Simulation summary

| Formula | Symmetry | System | Method | Cell volume per atom [Å3/atom] |
|---|---|---|---|---|
| monoclinic Cu2ZnGa2S5 | Cm, #8 | - | SevenNet-l3i5 (machine-learned potential) | 19.3 |
| monoclinic CoPt7Ge4 | Pm, #6 | biaxially strained by +2% in the (001) plane | DFT (PBEsol) | 14.9 |
| orthorhombic ordered Hf1.5Ti0.5CrSi2 | Amm2, #38 | -1% axial strain in the [100] direction | PET-MAD-S 1.6 (machine-learned potential) | 15.4 |
| trigonal TiNb3CN3 | P3m1, #156 | - | r2SCAN meta-GGA | 10.7 |